Computed values

1. unsupported 8-cation-layer HfO2 (-101) slab cleaved from the monoclinic P21/c phase, H2O coverage of 5 per 35 Å² on each side: r2SCAN+rVV10 (remark: not checked against measurements; some molecules are loosely bound and turn easily; sensitive to the arrangement of H) bond length averaged over cation layer 1 counting inward from the surface with the higher vacuum level E_vac 2.128 Å, bond length averaged over cation layer 2 counting inward from the surface with the higher vacuum level E_vac 2.126 Å, bond length averaged over cation layer 3 counting inward from the surface with the higher vacuum level E_vac 2.126 Å, bond length averaged over cation layer 4 counting inward from the surface with the higher vacuum level E_vac 2.125 Å, bond length averaged over cation layer 5 counting inward from the surface with the higher vacuum level E_vac 2.125 Å, bond length averaged over cation layer 6 counting inward from the surface with the higher vacuum level E_vac 2.125 Å
2. slab model of the orthorhombic Pca21 ZrO2 (011) surface (free-standing, 8 cation layers), polar c axis, bare surfaces, positive and negative faces defined by the polarization before relaxation: r2SCAN+rVV10 (remark: not checked against measurements; the film left that phase as it relaxed, and what it became depends on the search) average bond length in cation layer 1 from the positive polar surface 2.117 Å, average bond length in cation layer 2 from the positive polar surface 2.144 Å, average bond length in cation layer 3 from the positive polar surface 2.125 Å, average bond length in cation layer 4 from the positive polar surface 2.132 Å, average bond length in cation layer 5 from the positive polar surface 2.132 Å, average bond length in cation layer 6 from the positive polar surface 2.125 Å
3. unsupported 6-cation-layer Hf0.5Zr0.5O2 (010) slab cleaved from the monoclinic P21/c phase, alternating Hf/Zr layers, 1 substitution(s) of 2 Cl for one O per 27 Å² cell on each side: r2SCAN+rVV10 (remark: not checked against measurements) bond length averaged over cation layer 1 counting inward from the surface with the higher vacuum level E_vac 2.203 Å, bond length averaged over cation layer 2 counting inward from the surface with the higher vacuum level E_vac 2.133 Å, bond length averaged over cation layer 3 counting inward from the surface with the higher vacuum level E_vac 2.134 Å, bond length averaged over cation layer 4 counting inward from the surface with the higher vacuum level E_vac 2.134 Å, bond length averaged over cation layer 5 counting inward from the surface with the higher vacuum level E_vac 2.137 Å, bond length averaged over cation layer 6 counting inward from the surface with the higher vacuum level E_vac 2.155 Å